Simulation summary

We ran DFT (PBEsol) on a monoclinic PbSnSTe(010) slab (Cm) (t_film = 6.4 Å) and found that its ionization energy is 4.37 eV.